Relaxed structures from a DFT study of Sb substituting for Si at the coincidence interface of tetragonal WSi2(110) with N-terminated TiN(111)

They can include metastable forms and reference structures, such as a clean host or a free molecule. Learned potentials proposed many of the starting structures, and made any amorphous part.

A periodic cell (N36SbSi51Ti27W26), relaxed in r2SCAN with the first 30 atoms held:
141
Lattice="9.0291 0 0 4.4596 7.8509 0 0.211 0.8546 23.8092" pbc="T T T"
Ti 1.488 0.871 19.346
Ti 7.527 0.857 19.289
Ti 6.018 3.502 19.304
Ti 9.008 3.496 19.255
Ti 4.458 6.132 19.273
Ti 7.488 6.1 19.286
Ti 10.525 6.139 19.298
Ti 4.536 0.872 19.383
Ti 3.003 3.52 19.427
N 1.38 2.684 20.333
N 7.472 7.735 20.333
N 4.603 2.68 20.39
N 3.004 5.223 20.354
N 8.992 5.24 20.44
N 4.514 7.879 20.362
N 10.48 7.886 20.368
N 7.53 2.649 20.507
N 6.009 5.255 20.503
W 7.517 4.397 21.996
Si 5.136 3.008 22.128
Si 9.947 2.996 22.067
Si 9.708 5.662 22.109
Si 7.502 7.181 22.072
Si 7.518 1.8 22.158
Si 5.261 5.669 22.156
W 2.986 4.462 22.406
W 5.163 8.274 22.364
W 9.798 8.267 22.392
Si 12.005 7.001 22.517
Si 2.984 1.752 22.559
Si 8.383 4.16 0.596
Si 6.178 0.265 0.738
W 8.422 1.566 0.717
Si 1.633 2.89 0.733
Si 6.187 2.882 0.652
Si 3.907 4.168 0.744
W 6.146 5.475 0.717
Si 8.405 6.769 0.728
Si 1.651 0.242 0.805
W 3.933 1.57 0.793
W 10.644 5.479 0.798
Si 3.892 6.802 0.778
Si 2.81 0.914 3.006
Si 7.323 0.919 2.972
Si 5.045 2.215 3.008
Si 9.54 2.212 2.982
W 2.775 3.516 3.01
W 7.288 3.521 2.982
Si 5.039 4.833 2.97
Si 9.534 4.826 2.992
Si 7.262 6.123 2.975
Si 11.765 6.125 2.997
W 5.004 7.445 3.01
W 9.517 7.451 3.008
Si 6.179 0.245 5.242
W 8.433 1.561 5.249
W 6.15 5.478 5.244
Si 8.407 6.796 5.233
Si 1.668 0.249 5.257
W 3.922 1.563 5.265
Si 1.659 2.866 5.262
Si 6.179 2.872 5.251
Si 3.888 4.164 5.253
Si 8.403 4.162 5.25
W 10.662 5.474 5.258
Si 3.888 6.793 5.252
Si 7.317 0.904 7.498
Si 5.04 2.204 7.549
Si 9.563 2.209 7.543
W 2.77 3.505 7.541
W 7.304 3.502 7.527
Si 5.025 4.821 7.495
Si 9.534 4.811 7.529
Si 7.286 6.148 7.461
Si 11.789 6.123 7.505
W 9.52 7.436 7.489
W 5.002 7.463 7.484
Si 2.802 0.9 7.551
W 6.123 5.501 9.599
W 10.667 5.468 9.719
Si 3.915 6.806 9.728
Si 8.356 6.801 9.746
Si 10.651 8.114 9.675
W 3.959 1.511 9.811
W 8.438 1.501 9.759
Si 6.189 2.85 9.826
Si 3.927 4.159 9.784
Si 8.301 4.251 9.835
Si 6.118 8.04 9.823
Si 1.71 2.744 9.898
Si 5.329 4.942 11.755
W 9.388 3.498 11.948
Si 8.241 1.206 12.146
W 3.039 3.582 12.067
Sb 10.504 6.237 12.081
Si 4.282 0.996 12.277
N 10.223 7.994 13.076
N 7.659 2.555 13.194
N 9.088 5.221 13.219
N 4.461 2.505 13.29
N 1.544 2.589 13.348
N 5.97 5.227 13.308
N 2.927 5.322 13.324
N 4.366 7.955 13.299
N 7.562 7.957 13.299
Ti 7.526 4.321 14.243
Ti 6.033 7.071 14.255
Ti 4.463 4.32 14.422
Ti 2.923 1.793 14.49
Ti 6.028 1.803 14.465
Ti 10.549 4.332 14.519
Ti 8.92 6.995 14.524
Ti 12.109 6.956 14.516
Ti 9.111 1.783 14.559
N 7.517 0.885 15.637
N 6.026 3.507 15.599
N 4.495 6.129 15.611
N 7.465 6.109 15.579
N 1.532 0.843 15.674
N 4.53 0.886 15.668
N 3.028 3.512 15.699
N 8.989 3.538 15.653
N 10.508 6.14 15.669
Ti 7.511 2.634 16.845
Ti 6.016 5.256 16.772
Ti 8.975 5.252 16.823
Ti 1.535 2.63 16.89
Ti 4.508 2.619 16.879
Ti 2.962 5.249 16.892
Ti 4.462 7.885 16.88
Ti 7.481 7.874 16.866
Ti 10.521 7.866 16.892
N 5.989 6.974 18.047
N 3.021 1.759 18.117
N 6.025 1.768 18.08
N 9.025 1.764 18.071
N 4.51 4.371 18.068
N 7.486 4.382 18.058
N 10.511 4.378 18.073
N 8.987 6.984 18.062
N 12.007 6.989 18.107

A periodic cell (N36SbSi51Ti27W26), relaxed in r2SCAN with the first 30 atoms held:
141
Lattice="9.0291 0 0 4.4596 7.8509 0 0.211 0.8546 23.8092" pbc="T T T"
Ti 1.488 0.871 19.346
Ti 7.527 0.857 19.289
Ti 6.018 3.502 19.304
Ti 9.008 3.496 19.255
Ti 4.458 6.132 19.273
Ti 7.488 6.1 19.286
Ti 10.525 6.139 19.298
Ti 4.536 0.872 19.383
Ti 3.003 3.52 19.427
N 1.38 2.684 20.333
N 7.472 7.735 20.333
N 4.603 2.68 20.39
N 3.004 5.223 20.354
N 8.992 5.24 20.44
N 4.514 7.879 20.362
N 10.48 7.886 20.368
N 7.53 2.649 20.507
N 6.009 5.255 20.503
W 7.517 4.397 21.996
Si 5.136 3.008 22.128
Si 9.947 2.996 22.067
Si 9.708 5.662 22.109
Si 7.502 7.181 22.072
Si 7.518 1.8 22.158
Si 5.261 5.669 22.156
W 2.986 4.462 22.406
W 5.163 8.274 22.364
W 9.798 8.267 22.392
Si 12.005 7.001 22.517
Si 2.984 1.752 22.559
Si 8.381 4.154 0.61
W 8.419 1.559 0.734
Si 1.63 2.884 0.747
Si 6.183 2.875 0.674
W 6.142 5.469 0.733
Si 8.402 6.764 0.742
Si 1.648 0.236 0.819
Si 6.174 0.258 0.754
W 3.928 1.563 0.807
Si 3.902 4.162 0.759
W 10.642 5.473 0.81
Si 3.889 6.796 0.791
Si 2.802 0.902 3.033
Si 7.317 0.907 3
Si 5.035 2.203 3.037
Si 9.533 2.201 3.013
W 2.769 3.504 3.032
W 7.282 3.511 3.007
Si 5.032 4.824 2.996
Si 9.528 4.816 3.017
Si 7.257 6.114 3.003
Si 11.76 6.116 3.025
W 4.997 7.434 3.035
W 9.51 7.442 3.03
Si 1.655 0.234 5.294
Si 6.17 0.232 5.277
W 3.905 1.545 5.303
W 8.421 1.548 5.286
Si 1.643 2.849 5.307
Si 6.168 2.856 5.282
Si 3.874 4.149 5.283
Si 8.396 4.15 5.289
W 6.142 5.462 5.275
W 10.65 5.461 5.282
Si 3.879 6.781 5.31
Si 8.396 6.782 5.279
Si 5.008 4.8 7.526
Si 7.254 6.159 7.518
W 4.961 7.426 7.518
W 9.513 7.418 7.531
Si 2.772 0.882 7.64
Si 7.302 0.888 7.572
Si 5.028 2.185 7.577
Si 9.548 2.163 7.625
W 2.751 3.493 7.574
W 7.292 3.484 7.553
Si 9.529 4.798 7.579
Si 11.76 6.102 7.554
W 6.125 5.44 9.641
Si 3.86 6.778 9.736
W 3.963 1.536 9.85
Si 6.163 2.836 9.836
Si 3.906 4.16 9.81
Si 8.319 4.225 9.815
Si 8.411 6.758 9.753
Si 10.62 8.055 9.786
W 8.362 1.541 9.87
Si 1.671 2.801 9.91
W 10.637 5.463 9.86
Sb 6.139 7.975 10.811
Si 5.322 4.854 11.776
W 9.28 3.523 12.043
W 3.019 3.621 12.101
Si 4.448 0.977 12.247
Si 7.763 1.027 12.24
Si 10.518 6.098 12.217
N 10.522 7.92 12.83
N 7.608 2.552 13.192
N 9.16 5.319 13.154
N 11.872 5.396 13.236
N 4.513 2.486 13.251
N 1.538 2.567 13.251
N 5.986 5.239 13.3
N 7.713 7.96 13.268
N 13.334 7.969 13.295
Ti 7.577 4.36 14.23
Ti 6.007 7.061 14.254
Ti 2.96 1.783 14.434
Ti 4.443 4.348 14.357
Ti 6.046 1.848 14.516
Ti 9.125 1.781 14.476
Ti 10.551 4.347 14.512
Ti 8.935 6.95 14.483
Ti 12.091 6.954 14.485
N 1.54 0.852 15.639
N 4.547 0.892 15.645
N 7.526 0.898 15.638
N 6.025 3.524 15.587
N 8.994 3.533 15.636
N 4.499 6.133 15.585
N 7.491 6.121 15.559
N 3.045 3.512 15.668
N 10.512 6.142 15.664
Ti 7.535 2.639 16.849
Ti 6.023 5.263 16.758
Ti 8.992 5.255 16.826
Ti 7.5 7.885 16.843
Ti 1.531 2.63 16.857
Ti 4.495 2.626 16.876
Ti 2.98 5.251 16.873
Ti 4.462 7.899 16.856
Ti 10.514 7.863 16.885
N 5.991 6.979 18.032
N 3.02 1.763 18.104
N 6.027 1.771 18.068
N 9.033 1.766 18.064
N 4.517 4.378 18.06
N 7.489 4.384 18.051
N 10.517 4.378 18.061
N 8.986 6.987 18.058
N 12.014 6.99 18.097

A slab (N36SbSi51Ti27W26), relaxed in r2SCAN with the first 30 atoms held:
141
Lattice="9.0291 0 0 4.4596 7.8509 0 0 0 35.81" pbc="T T F"
Ti 9.008 3.496 12.332
Ti 1.488 0.871 12.423
Ti 7.527 0.857 12.367
Ti 6.018 3.502 12.382
Ti 4.458 6.132 12.35
Ti 7.488 6.1 12.364
Ti 10.525 6.139 12.375
Ti 4.536 0.872 12.461
Ti 3.003 3.52 12.505
N 0.054 0.028 13.44
N 6.02 0.035 13.446
N 10.409 2.684 13.41
N 3.004 5.223 13.431
N 7.472 7.735 13.411
N 4.603 2.68 13.467
N 8.992 5.24 13.517
N 7.53 2.649 13.585
N 6.009 5.255 13.58
Si 9.947 2.996 15.145
W 7.517 4.397 15.073
Si 7.518 1.8 15.235
Si 5.136 3.008 15.206
Si 5.261 5.669 15.233
Si 9.708 5.662 15.187
Si 7.502 7.181 15.15
W 0.703 0.423 15.442
W 5.338 0.416 15.47
W 2.986 4.462 15.484
Si 2.984 1.752 15.637
Si 12.005 7.001 15.594
N 0.004 0.006 6.504
N 3.014 0.007 6.503
N 6.023 0.007 6.506
N 1.492 2.623 6.503
N 4.501 2.624 6.509
N 7.509 2.622 6.502
N 2.978 5.239 6.507
N 5.985 5.24 6.502
N 8.997 5.24 6.5
Ti 6.003 1.746 7.249
Ti 9.016 1.747 7.241
Ti 4.48 4.364 7.25
Ti 7.491 4.364 7.228
Ti 10.502 4.364 7.243
Ti 5.968 6.983 7.241
Ti 8.979 6.983 7.241
Ti 11.988 6.981 7.25
Ti 2.996 1.747 7.251
N 1.523 0.889 8.785
N 4.514 0.888 8.792
N 7.529 0.887 8.778
N 2.999 3.492 8.793
N 6.004 3.5 8.792
N 9.022 3.5 8.787
N 4.487 6.113 8.779
N 7.495 6.121 8.787
N 10.5 6.115 8.782
Ti 0.012 0.014 9.908
Ti 3.028 0.015 9.899
Ti 6.038 0.016 9.918
Ti 1.509 2.629 9.9
Ti 4.508 2.627 9.926
Ti 7.519 2.622 9.881
Ti 2.988 5.245 9.919
Ti 5.99 5.25 9.88
Ti 9.018 5.254 9.875
N 6.025 1.76 11.137
N 9.027 1.759 11.118
N 4.503 4.373 11.137
N 7.501 4.371 11.124
N 10.514 4.376 11.126
N 5.984 6.986 11.118
N 8.995 6.986 11.127
N 3.016 1.759 11.155
N 12.002 6.991 11.154
Si 8.594 5.018 17.496
Si 6.386 1.12 17.641
W 8.63 2.421 17.617
Si 6.396 3.739 17.562
Si 10.871 3.748 17.636
Si 4.115 5.024 17.646
W 6.354 6.332 17.618
Si 8.615 7.626 17.632
Si 1.86 1.098 17.708
W 4.141 2.425 17.69
W 10.856 6.337 17.699
Si 13.129 7.658 17.68
W 0.749 0.453 19.922
W 5.263 0.458 19.922
Si 3.015 1.771 19.916
Si 7.529 1.776 19.886
Si 5.253 3.073 19.919
Si 9.747 3.07 19.897
W 2.983 4.372 19.919
W 7.499 4.379 19.895
Si 5.247 5.692 19.886
Si 9.743 5.686 19.909
Si 7.471 6.982 19.892
Si 11.972 6.983 19.915
Si 1.869 1.105 22.178
Si 6.388 1.104 22.172
W 4.128 2.425 22.183
W 8.636 2.419 22.177
Si 6.39 3.735 22.168
Si 10.892 3.728 22.18
Si 4.097 5.028 22.172
Si 8.613 5.029 22.184
W 6.356 6.339 22.167
W 10.871 6.333 22.186
Si 8.613 7.654 22.171
Si 13.118 7.651 22.187
W 5.274 0.445 24.42
W 0.745 0.451 24.42
Si 2.998 1.745 24.446
Si 5.246 3.059 24.444
Si 5.239 5.691 24.435
Si 7.483 7.008 24.422
Si 7.514 1.76 24.477
Si 9.745 3.064 24.455
W 2.971 4.378 24.466
W 7.507 4.386 24.456
Si 9.763 5.694 24.503
Si 11.982 7 24.477
W 4.161 2.397 26.644
W 6.308 6.381 26.6
W 8.629 2.436 26.675
Si 10.946 3.508 26.71
Si 6.367 3.681 26.707
Si 4.111 5.094 26.674
Si 8.519 5.22 26.714
Si 8.606 7.719 26.716
Si 6.385 1.04 26.776
Si 1.837 1.052 26.759
W 10.848 6.328 26.773
Si 13.127 7.723 26.766
W 9.725 4.407 28.628
W 3.242 4.16 28.749
Si 5.62 5.201 28.67
Si 7.538 3.172 28.873
Si 5.254 2.738 29.044
Sb 11.197 6.527 29.627

A slab (N36SbSi51Ti27W26), relaxed in r2SCAN with the first 30 atoms held:
141
Lattice="9.0291 0 0 4.4596 7.8509 0 0 0 35.81" pbc="T T F"
Ti 9.008 3.496 12.332
Ti 1.488 0.871 12.423
Ti 7.527 0.857 12.367
Ti 6.018 3.502 12.382
Ti 4.458 6.132 12.35
Ti 7.488 6.1 12.364
Ti 10.525 6.139 12.375
Ti 4.536 0.872 12.461
Ti 3.003 3.52 12.505
N 0.054 0.028 13.44
N 6.02 0.035 13.446
N 10.409 2.684 13.41
N 3.004 5.223 13.431
N 7.472 7.735 13.411
N 4.603 2.68 13.467
N 8.992 5.24 13.517
N 7.53 2.649 13.585
N 6.009 5.255 13.58
Si 9.947 2.996 15.145
W 7.517 4.397 15.073
Si 7.518 1.8 15.235
Si 5.136 3.008 15.206
Si 5.261 5.669 15.233
Si 9.708 5.662 15.187
Si 7.502 7.181 15.15
W 0.703 0.423 15.442
W 5.338 0.416 15.47
W 2.986 4.462 15.484
Si 2.984 1.752 15.637
Si 12.005 7.001 15.594
N 0.004 0.006 6.504
N 3.015 0.007 6.503
N 6.024 0.007 6.507
N 1.492 2.623 6.503
N 4.501 2.624 6.509
N 7.509 2.622 6.502
N 2.978 5.239 6.507
N 5.985 5.24 6.502
N 8.997 5.24 6.5
Ti 6.004 1.746 7.249
Ti 9.016 1.747 7.241
Ti 4.481 4.364 7.25
Ti 7.491 4.364 7.228
Ti 10.502 4.364 7.243
Ti 5.968 6.983 7.241
Ti 8.979 6.983 7.241
Ti 11.988 6.981 7.25
Ti 2.996 1.747 7.251
N 1.523 0.889 8.785
N 4.514 0.888 8.792
N 7.529 0.887 8.778
N 2.999 3.492 8.793
N 6.004 3.5 8.792
N 9.022 3.5 8.787
N 4.487 6.113 8.779
N 7.495 6.121 8.787
N 10.5 6.115 8.782
Ti 0.012 0.014 9.908
Ti 3.028 0.015 9.899
Ti 6.038 0.016 9.918
Ti 1.509 2.629 9.9
Ti 4.508 2.627 9.926
Ti 7.519 2.622 9.881
Ti 2.988 5.245 9.92
Ti 5.99 5.25 9.88
Ti 9.018 5.254 9.875
N 6.025 1.76 11.137
N 9.027 1.759 11.118
N 4.503 4.373 11.138
N 7.501 4.371 11.124
N 10.514 4.376 11.126
N 5.984 6.985 11.118
N 8.995 6.986 11.127
N 3.016 1.759 11.155
N 12.002 6.991 11.154
Si 8.595 5.017 17.495
Si 6.387 1.119 17.64
W 8.632 2.42 17.617
Si 6.397 3.737 17.562
Si 10.872 3.746 17.635
Si 4.117 5.023 17.644
W 6.356 6.331 17.617
Si 8.616 7.625 17.631
Si 1.862 1.097 17.708
W 4.142 2.424 17.69
W 10.857 6.335 17.7
Si 13.13 7.657 17.679
W 0.752 0.451 19.92
W 5.265 0.456 19.922
Si 3.019 1.769 19.918
Si 7.53 1.774 19.885
Si 5.255 3.071 19.919
Si 9.749 3.068 19.894
W 2.985 4.371 19.918
W 7.5 4.377 19.895
Si 5.25 5.691 19.885
Si 9.744 5.684 19.908
Si 7.473 6.98 19.891
Si 11.974 6.982 19.913
Si 1.874 1.101 22.176
Si 6.389 1.103 22.175
W 4.133 2.424 22.187
W 8.639 2.413 22.172
Si 6.391 3.731 22.17
Si 10.895 3.725 22.173
Si 4.103 5.026 22.169
Si 8.613 5.024 22.19
W 6.359 6.338 22.166
W 10.873 6.331 22.185
Si 13.122 7.649 22.181
Si 8.617 7.652 22.172
W 5.273 0.45 24.425
W 0.75 0.451 24.419
Si 3.008 1.747 24.443
Si 9.75 3.054 24.439
Si 5.25 5.687 24.433
Si 7.487 7.002 24.428
Si 7.521 1.765 24.469
Si 5.257 3.07 24.485
W 2.973 4.372 24.456
W 7.512 4.382 24.452
Si 9.757 5.69 24.489
Si 11.987 7.001 24.465
W 6.314 6.365 26.615
Si 1.863 1.036 26.733
W 4.171 2.382 26.675
W 8.666 2.399 26.696
Si 10.956 3.533 26.672
Si 4.098 5.073 26.653
Si 8.532 5.19 26.717
Si 8.622 7.704 26.736
Si 13.131 7.7 26.743
Si 6.396 1.038 26.754
Si 6.427 3.703 26.843
W 10.861 6.336 26.76
W 9.624 4.246 28.613
W 3.205 4.127 28.718
Si 5.451 5.332 28.66
Si 5.391 2.903 28.992
Si 11.105 6.242 29.253
Sb 7.918 2.173 29.463

A slab (N36SbSi51Ti27W26), relaxed in r2SCAN with the first 30 atoms held:
141
Lattice="9.0291 0 0 4.4596 7.8509 0 0 0 35.81" pbc="T T F"
Ti 9.008 3.496 12.332
Ti 1.488 0.871 12.423
Ti 7.527 0.857 12.367
Ti 6.018 3.502 12.382
Ti 4.458 6.132 12.35
Ti 7.488 6.1 12.364
Ti 10.525 6.139 12.375
Ti 4.536 0.872 12.461
Ti 3.003 3.52 12.505
N 0.054 0.028 13.44
N 6.02 0.035 13.446
N 10.409 2.684 13.41
N 3.004 5.223 13.431
N 7.472 7.735 13.411
N 4.603 2.68 13.467
N 8.992 5.24 13.517
N 7.53 2.649 13.585
N 6.009 5.255 13.58
Si 9.947 2.996 15.145
W 7.517 4.397 15.073
Si 7.518 1.8 15.235
Si 5.136 3.008 15.206
Si 5.261 5.669 15.233
Si 9.708 5.662 15.187
Si 7.502 7.181 15.15
W 0.703 0.423 15.442
W 5.338 0.416 15.47
W 2.986 4.462 15.484
Si 2.984 1.752 15.637
Si 12.005 7.001 15.594
N 0.004 0.006 6.504
N 3.015 0.007 6.503
N 6.024 0.007 6.507
N 1.492 2.623 6.503
N 4.501 2.624 6.509
N 7.509 2.622 6.502
N 2.978 5.239 6.507
N 5.985 5.24 6.502
N 8.997 5.24 6.5
Ti 6.003 1.746 7.249
Ti 9.016 1.747 7.241
Ti 4.481 4.364 7.25
Ti 7.491 4.364 7.228
Ti 10.502 4.364 7.243
Ti 5.968 6.983 7.241
Ti 8.979 6.983 7.241
Ti 11.988 6.981 7.25
Ti 2.996 1.747 7.251
N 1.523 0.889 8.785
N 4.514 0.888 8.792
N 7.529 0.887 8.778
N 2.999 3.492 8.793
N 6.004 3.5 8.792
N 9.022 3.5 8.787
N 4.487 6.113 8.779
N 7.495 6.121 8.787
N 10.5 6.115 8.782
Ti 0.012 0.014 9.908
Ti 3.028 0.015 9.899
Ti 6.038 0.016 9.918
Ti 1.509 2.629 9.9
Ti 4.508 2.627 9.926
Ti 7.519 2.622 9.881
Ti 2.988 5.245 9.92
Ti 5.99 5.25 9.88
Ti 9.018 5.254 9.875
N 6.025 1.76 11.137
N 9.026 1.759 11.118
N 4.503 4.373 11.138
N 7.501 4.371 11.124
N 10.514 4.376 11.126
N 5.984 6.985 11.118
N 8.995 6.986 11.127
N 3.016 1.759 11.155
N 12.002 6.991 11.154
Si 8.594 5.017 17.496
Si 6.387 1.12 17.64
W 8.631 2.42 17.616
Si 6.397 3.738 17.561
Si 10.871 3.747 17.636
Si 4.116 5.024 17.646
W 6.355 6.332 17.617
Si 8.615 7.625 17.631
Si 1.861 1.098 17.708
W 4.142 2.424 17.689
W 10.856 6.336 17.699
Si 13.129 7.657 17.679
W 0.75 0.452 19.922
W 5.265 0.457 19.92
Si 3.016 1.77 19.916
Si 7.53 1.775 19.886
Si 5.254 3.073 19.919
Si 9.748 3.069 19.898
W 2.984 4.372 19.918
W 7.5 4.379 19.894
Si 5.248 5.691 19.885
Si 9.744 5.685 19.909
Si 7.472 6.982 19.89
Si 11.973 6.982 19.915
Si 1.87 1.104 22.175
Si 6.389 1.103 22.173
W 4.128 2.425 22.176
W 8.636 2.422 22.181
Si 6.391 3.735 22.169
Si 10.892 3.727 22.184
Si 4.099 5.027 22.173
Si 8.616 5.029 22.179
W 6.359 6.336 22.167
W 10.873 6.33 22.183
Si 13.119 7.65 22.186
Si 8.616 7.653 22.17
W 5.28 0.437 24.41
W 0.745 0.459 24.416
Si 3.002 1.746 24.44
Si 5.243 3.053 24.438
Si 5.233 5.692 24.433
Si 7.486 7.007 24.416
Si 7.519 1.755 24.479
Si 9.748 3.063 24.466
W 2.972 4.382 24.466
W 7.505 4.376 24.466
Si 9.762 5.692 24.504
Si 11.988 6.999 24.483
W 4.165 2.364 26.623
W 6.318 6.394 26.581
Si 1.852 1.046 26.739
W 8.66 2.434 26.71
Si 10.98 3.529 26.717
Si 6.368 3.672 26.671
Si 4.127 5.066 26.691
Si 8.525 5.226 26.72
Si 8.615 7.698 26.705
Si 6.395 1.036 26.781
W 10.858 6.333 26.787
Si 13.148 7.718 26.784
W 9.675 4.333 28.613
Si 5.72 5.126 28.635
W 3.272 4.151 28.779
Si 7.376 3.227 28.858
Si 11.142 6.232 29.3
Sb 4.97 2.035 29.407

A slab (N36SbSi51Ti27W26), relaxed in r2SCAN with the first 30 atoms held:
141
Lattice="9.0291 0 0 4.4596 7.8509 0 0 0 35.81" pbc="T T F"
Ti 9.008 3.496 12.332
Ti 1.488 0.871 12.423
Ti 7.527 0.857 12.367
Ti 6.018 3.502 12.382
Ti 4.458 6.132 12.35
Ti 7.488 6.1 12.364
Ti 10.525 6.139 12.375
Ti 4.536 0.872 12.461
Ti 3.003 3.52 12.505
N 0.054 0.028 13.44
N 6.02 0.035 13.446
N 10.409 2.684 13.41
N 3.004 5.223 13.431
N 7.472 7.735 13.411
N 4.603 2.68 13.467
N 8.992 5.24 13.517
N 7.53 2.649 13.585
N 6.009 5.255 13.58
Si 9.947 2.996 15.145
W 7.517 4.397 15.073
Si 7.518 1.8 15.235
Si 5.136 3.008 15.206
Si 5.261 5.669 15.233
Si 9.708 5.662 15.187
Si 7.502 7.181 15.15
W 0.703 0.423 15.442
W 5.338 0.416 15.47
W 2.986 4.462 15.484
Si 2.984 1.752 15.637
Si 12.005 7.001 15.594
N 0.004 0.006 6.504
N 3.014 0.007 6.503
N 6.023 0.007 6.506
N 1.492 2.623 6.503
N 4.501 2.624 6.509
N 7.509 2.622 6.502
N 2.978 5.239 6.507
N 5.985 5.24 6.502
N 8.997 5.24 6.499
Ti 6.003 1.746 7.249
Ti 9.016 1.747 7.241
Ti 4.48 4.364 7.25
Ti 7.491 4.364 7.228
Ti 10.502 4.364 7.242
Ti 5.968 6.983 7.241
Ti 8.979 6.983 7.241
Ti 11.988 6.981 7.249
Ti 2.996 1.747 7.251
N 1.523 0.889 8.785
N 4.514 0.888 8.792
N 7.529 0.887 8.778
N 2.999 3.493 8.793
N 6.004 3.5 8.792
N 9.022 3.5 8.787
N 4.487 6.113 8.779
N 7.495 6.121 8.787
N 10.5 6.115 8.782
Ti 0.012 0.014 9.907
Ti 3.028 0.015 9.899
Ti 6.038 0.016 9.918
Ti 1.509 2.629 9.9
Ti 4.508 2.627 9.926
Ti 7.519 2.622 9.881
Ti 2.988 5.245 9.919
Ti 5.99 5.25 9.88
Ti 9.018 5.254 9.875
N 6.025 1.76 11.137
N 9.026 1.759 11.118
N 4.503 4.373 11.137
N 7.501 4.371 11.124
N 10.514 4.376 11.126
N 5.984 6.986 11.118
N 8.995 6.986 11.127
N 3.016 1.759 11.155
N 12.002 6.991 11.154
Si 8.594 5.019 17.496
Si 6.386 1.121 17.641
W 8.631 2.422 17.614
Si 6.396 3.74 17.562
Si 10.871 3.749 17.636
Si 4.115 5.026 17.647
W 6.354 6.334 17.616
Si 8.614 7.627 17.632
Si 1.861 1.1 17.709
W 4.141 2.427 17.688
W 10.855 6.337 17.697
Si 13.128 7.659 17.68
W 0.75 0.455 19.918
W 5.263 0.461 19.916
Si 3.015 1.772 19.918
Si 7.528 1.777 19.885
Si 5.252 3.075 19.922
Si 9.748 3.072 19.898
W 2.985 4.375 19.915
W 7.498 4.382 19.889
Si 5.248 5.696 19.888
Si 9.742 5.688 19.909
Si 7.471 6.986 19.895
Si 11.974 6.987 19.915
Si 1.873 1.109 22.177
Si 6.387 1.107 22.165
W 4.121 2.427 22.185
W 8.632 2.427 22.165
Si 6.388 3.738 22.168
Si 10.89 3.728 22.186
Si 4.101 5.035 22.167
Si 8.613 5.034 22.182
W 6.36 6.338 22.162
W 10.868 6.334 22.17
Si 8.607 7.655 22.182
Si 13.121 7.655 22.2
W 0.72 0.439 24.378
W 5.276 0.446 24.403
Si 5.246 3.06 24.434
W 7.509 4.397 24.444
Si 5.248 5.697 24.449
Si 2.978 1.74 24.504
Si 7.508 1.766 24.469
Si 9.75 3.029 24.456
W 2.973 4.393 24.453
Si 9.758 5.698 24.485
Si 7.459 7.04 24.462
Si 11.985 7.011 24.462
Si 10.947 3.537 26.602
W 4.208 2.41 26.652
W 8.603 2.45 26.691
Si 6.376 3.702 26.681
Si 4.109 5.095 26.678
Si 8.557 5.22 26.697
W 6.327 6.389 26.659
Si 8.629 7.729 26.676
Si 13.166 7.747 26.686
Si 6.402 1.037 26.774
W 10.875 6.346 26.77
Sb 1.841 1.353 28.297
W 9.66 4.296 28.603
W 3.237 4.061 28.727
Si 5.548 5.171 28.677
Si 7.491 3.139 28.898
Si 5.261 2.672 29.071
Si 11.125 6.174 29.276
